With r2SCAN meta-GGA, we obtain for Al2Sc6C (space group Fm-3m) a ⟨V_Bader⟩(Sc) of 13.5 Å3, a ⟨V_Bader⟩(Al) of 37.8 Å3 and a ⟨V_Bader⟩(C) of 17.1 Å3.

With r2SCAN+rVV10, we obtain for PtPd3Ba8 (space group R-3m) a ⟨V_Bader⟩(Ba) of 45.2 Å3, a ⟨V_Bader⟩(Pd) of 43.0 Å3 and a ⟨V_Bader⟩(Pt) of 43.7 Å3.